Mg4SSeTe2 in Cm
functional: GGA-PBEsol
remark: doubtful
hole mass (harmonic mean over directions): 0.429 m_e

tetragonal TiAgAl5 in P4/mmm
functional: GGA-PBEsol
formation energy: -0.14 eV/atom